DFT results

crystal & space group & system & theory & remark & result \\
\hline
L10 MnIr & P4/mmm & (100) surface, ending in Mn over Ir & r²SCAN & - & WF 3.8 eV \\
Na2Pd3O4 & Immm & (001) surface, ending in Na over 2 O, from the bulk band edges & r²SCAN & The ionisation energy lies outside the usual range, so it may be wrong & ionization potential (IP) 1.7 eV \\
double perovskite Ba2MgWO6 & Fm-3m & (110) surface, ending in 2 O over Ba2MgWO2, from the bulk band edges & HSE06 & - & ionization potential (IP) 6.9 eV \\
AlB2-type MgB$_2$ & No. 191 & dilute Ca$_{\mathrm{Mg}}$ defect & r²SCAN & with a chemical potential of -0.22 eV for the replaced atom & enthalpy of dissolution of the solute from its elemental form 0.11 eV \\
Mg$_2$Ge$_{0.886}$Si$_{0.114}$ & No. 225 & random alloy & HSE06 & - & calculated E$_g$ (with SOC) 0.46 eV; smallest direct gap among the calculated k-points 1.83 eV; calculated bowing parameter b of the energy gap 0.02 eV \\
BaS3 & P-421m & Br on S's site, site 4e at 0.18 0.68 0.48 & r²SCAN+rVV10 with HSE06 band edges & - & N$_{unpaired}$ (q = +1) 0.00; N$_{unpaired}$ (q = 0) 1; N$_{unpaired}$ (q = -1) 0.00 \\
Ca$_5$Sb$_3$(0001) slab & No. 193 & terminated by a half layer of Ca over Ca$_3$Sb$_3$ & r²SCAN+rVV10 & - & surface relaxation Δz of the outer Ca atoms (relative to the slab center, outward positive) -0.14 Å \\
Y$_4$Al$_2$O$_9$ & No. 14 & V$_{\mathrm{Al}}^{0}$ defect, in the aluminum-rich limit, 4e position at fractional coordinates 0.46, 0.17, 0.12 & r²SCAN & - & formation energy before geometry optimization 13.17 eV; change in net magnetic moment 1 Bohr magnetons \\
FePO$_4$-II & - & V$_{\mathrm{O}}^{0}$ defect, Wyckoff position 8f (0, 0.24, 0.05), in the O-rich limit & r²SCAN+U & - & change in net magnetic moment 0.0 Bohr magnetons \\
Ge(Se$_{0.896}$S$_{0.104}$)$_2$ & No. 43 & random alloy & r²SCAN+rVV10 & - & heat of mixing 1.7 meV atom⁻¹; mixing enthalpy interaction parameter 0.028 eV per shared site; calculated density 4.26 g cm⁻³; relative volume deviation from Vegard's law -0.1 % \\
Li8N2Te & I41md & V on Li's site, site 8b at 0 0.15 0.18, in the growth that favours it most & r²SCAN with HSE06 band edges & - & formation energy (charge -2, Fermi level at VBM) 12.62 eV; formation energy (charge -3, Fermi level at VBM) 16.34 eV \\
Ba6SrZr(BO3)6 & R-3 & Si on B's site, in the growth that favours it most & r²SCAN with HSE06 band edges & further charges may be stable & formation energy (charge +1, Fermi level at VBM) -2.70 eV \\